1. Sc-rich antiphase boundary on (1 0 0) with displacement vector 1/2[1 -1 0] in L12 Al3Sc: r2SCAN + Landauer transport (remark: this method missed its lab check on pure metals' clean boundaries) AR 2.62 fΩ m², average electron reflection coefficient 60.3 %, Landauer G/A 0.2304 ×10¹⁵ S/m²
2. SiO2/Si3N4, N atom (bonded to 1 H at 1.01 Å and 2 Si at 1.71 to 1.75 Å; 5.1 Å from the defect's centre; 2.9 Å into the amorphous Si3N4 from the interface) at an N vacancy (charge -1; 5.8 Å into the amorphous Si3N4 from the interface) in a stack: HSE06 (remark: one small model of the interface) q_N (IAO, ground state) -1.03 e
3. C at the coincidence-lattice interface between Ir(111) and Si-terminated 3C-SiC(111), one solute atom per 0.77 nm², matched at 4:3 surface cells, rotated by 30°, SiC strained by 1.9% and 1.9%: r2SCAN (remark: this method missed its lab check; an idealized interface, with no sites tried inside the SiC; the conductor would break within itself first; includes a transfer of charge that parted faces wouldn't have) Rice-Wang change in cleavage work per impurity atom (negative when embrittling), impurity left on the SiC side of the cleaved interface -0.92 eV, segregation-induced change in W_sep per unit area (solute staying on the SiC fracture surface) -0.19 J m⁻²
4. hydroxylated m-ZrO2(-111) with 4.5 bridging OH/nm², Mo(CO)6 adsorbed, 1.33 nm² cell: r2SCAN+rVV10 (remark: not checked against measurements) molecular adsorption energy (negative if bound) -0.72 eV
5. Ir(CH2CHCH2)(CH2CHCH)(ads) on Ir(111): RPBE//rev-vdW-DF2 (remark: the same calculation in rev-vdW-DF2 missed its lab check) ΔEf (vs. Ir(s), CH4(g), H2(g)) 6.97 eV
6. interstitial O at the asymmetric 40.5° grain boundary (5 -14 3)/(-5 -13 6) (Σ23) in bcc Mo, site ranked 17 of 86 from the most stable by a learned potential, 0.66 solute atoms per nm²: r2SCAN (remark: not checked against measurements) segregation energy, E_seg = E(segregated) − E(most stable site in bulk Mo) -2.12 eV
7. isolated neutral N–La atom pair, lowest electronic state found, relative to the separate atoms: scalar-relativistic Hartree-Fock (remark: not checked against measurements) E_int at R = 0.5 Å 786.0 eV, E_int at R = 0.6 Å 450.1 eV, E_int at R = 0.7 Å 275.5 eV, E_int at R = 0.8 Å 173.7 eV, E_int at R = 0.9 Å 107.6 eV, E_int at R = 1 Å 64.33 eV
8. ZnO, Al–vacancy defect pair (Al_Zn–V_Zn), charge 0, spin 1/2, about C1 symmetry, nucleus: Zn with 4 O at 1.93 to 2.01 Å, 2.01 Å from the atom with the most spin: DD-PBE0 on HSE06 geometries (remark: the isotropic part lacks core polarization) isotropic hyperfine coupling constant of ⁶⁷Zn -17.3 MHz, b(⁶⁷Zn) (hyperfine convention A∥ = a + 2b) 2.23 MHz
9. ytterbium-doped zinc blende GaN, 8.33 at.% on the cation sublattice, stress-free, one quasi-random Ga44Yb4N48 cell: LDA (remark: not checked against measurements) a-axis lattice constant 4.508 Å
10. amorphous In-Ga-Zn oxide (In:Ga:Zn = 4:1:1), In atom (bonded to 6 O; 2.53 Å from the defect) at interstitial H (charge +1; as a hydroxyl; nearest metals Ga at 2.5 Å, In at 2.5 Å, In at 2.5 Å, Zn at 2.7 Å and In at 3.3 Å): r2SCAN (remark: such values missed their lab check, which had only other elements; a learned potential made the glass) QCC C_Q for In-115 211 MHz, EFG asymmetry parameter η 0.64
11. TiC (Fm-3m), 1/2[1-10](110) slip, under 2% compressive biaxial strain in the plane: LDA on r2SCAN geometries (remark: not checked against measurements) unstable SFE with out-of-plane relaxation only 2945 mJ/m²
12. gas-phase dissociation C6H5I → Ph + I, parent molecule: iodobenzene: B2GP-PLYP-D3(BJ)//ωB97X-D3(BJ) (remark: not checked against measurements) 0 K bond dissociation energy 2.90 eV
13. a-InGaZnO (In:Ga:Zn = 10:1:1), In atom (neighbours O at 2.13, 2.14, 2.14, 2.15 and 2.24 Å; nearest metal Ga at 3.26 Å; 5.5 Å from the defect) at an O vacancy holding one H (charge 0; as H on metal; the missing O was bonded to 3 In; nearest metals In at 2.1 Å, In at 2.1 Å, In at 3.1 Å, In at 3.7 Å and Ga at 3.7 Å): r2SCAN (remark: a learned potential made the glass; it may ionize in a larger cell; this form is never the stable one in HSE06) atomic s spin population ρs in the PAW sphere 0.006 electrons, np↑ − np↓ within the atomic PAW sphere 0.002 electrons, d spin density integrated over the atom's PAW sphere 0.001 electrons
14. reactant complex of the gas-phase ligand exchange Pt(CH3)2(cod) + BH3 → PtH(CH3)(cod) + BH2CH3, singlet; cod: 1,5-cyclooctadiene: ωB97X-D3(BJ) Pt–C distance (bond broken in the reaction) 2.04 Å, Mayer bond order of the Pt–C bond broken in the reaction 1.01, B–H distance (bond broken in the reaction) 1.20 Å, Mayer bond order of the B–H bond broken in the reaction 0.93, platinum–hydrogen distance for the bond that the reaction forms 2.86 Å, MBO of the Pt–H bond that forms in the reaction 0.03
15. first intermediate in the aqueous cleavage of the Hf-O bond of Hf(OH)3-OZr(OH)3 (a cluster model of doped or mixed HfO2) by H2O2 (keeping its O-O bond), 3 further explicit waters, etchant at 1 mol/L, a path on which the metal first binds the new group; at this point: with the bond whole and a new group other than water on the metal: B3LYP-D4/C-PCM Hf–O distance to the leaving group 2.141 Å
16. β-Si3N4 (P63/m), C–H defect pair (C_Si–H_i), net spin 1 μB at charge 0 and 0 μB at charge -1, in a metastable form at charge -1: HISS (remark: one charge is never the lowest (negative U); it has rearranged away from the named sites; such values missed their lab check) PL FWHM (0 K, electron capture, initial charge 0) 0.56 eV, emission bandwidth at 0 K for hole capture by a center of charge -1 0.92 eV
17. o-ZrO2 (Pca2₁, polar) with 3.12% of O sites vacant and uncompensated, (001) film at +2% biaxial strain, Zr32O62 cell, single domain, axis 1 the long one and 3 along the polarization as counted from fluorite: r2SCAN+rVV10 (remark: not checked against measurements) d33,f along the film normal -8.72 pm/V
18. bare Si(100), with buckled dimers (p(2×2)), band of the skeletal bend at N bonded to two C and Si (mixed with the motion of the slab's own bonds; skeletal bend at Si bonded to N and three Si; the lower in wavenumber of 2 such; one mode per cell) at the reacting site after the step Hf(NEtMe)4 → Hf(NEtMe)3* + NEtMe*, 1.2 nm² cell: r2SCAN+rVV10 (remark: the product may have lower forms; less sure, as it couples to atoms that were held) harmonic normal-mode frequency 373 cm^-1
19. GaN, interstitial Ru atom (Ru_i), charge +2, atom: Ga with 4 N at 1.82 to 2.09 Å and 1 Ru at 2.30 Å, 2.3 Å from the defect: PBEsol ΔSCF on r2SCAN geometries (remark: such values missed their lab check, which had only other elements) Ga 2p binding energy shift with respect to the pristine bulk 1.26 eV
20. Al0.67Sc0.33N in the flat-layer P6_3/mmc-type hexagonal structure (planarity imposed), 2.08% of cation sites occupied by B, stress-free, one quasi-random Al31Sc16BN48 cell: r2SCAN+rVV10 average Bader charge of Al 2.51 e, average Bader charge of Sc 1.88 e, average Bader charge of B 2.21 e, average Bader charge of N -2.29 e
21. gaseous ZnMe(tBu), name: (tert-butyl)(methyl)zinc: r2SCAN-D4//ωB97X-D3(BJ) (remark: this method's mean absolute error is over its lab check's limit) vertical ionization energy 8.06 eV
22. Ni(iPr-dad)2 adsorbed on Ni/Si-terminated NiSi(111), iPr-dad: 1,4-diisopropyl-1,4-diazabutadiene: optB88-vdW//rev-vdW-DF2 (remark: the same calculation in rev-vdW-DF2 missed its lab check) ΔE_ads (negative for stable adsorption) -2.05 eV, energy of formation from Ni(s), CH4(g), NH3(g) and H2(g) 13.35 eV
23. gas-phase dissociative ionization e⁻ + Rh(iPr-amd)(CO) → Rh(CO)⁺ + iPr-amd + 2 e⁻, iPr-amd: N,N'-diisopropylacetamidinato: r2SCAN-D4//ωB97X-D3(BJ) (remark: not checked against measurements) reaction threshold energy from thermochemistry at 0 K 11.32 eV
24. gaseous SnFI3, name: fluorotriiodotin: PBE0-D3(BJ)//ωB97X-D3(BJ) (remark: not checked against measurements; probably a little low, as the bonds to iodine come out too short) vertical electron affinity 1.75 eV, E(neutral) − E(anion) at the anion's equilibrium geometry 3.23 eV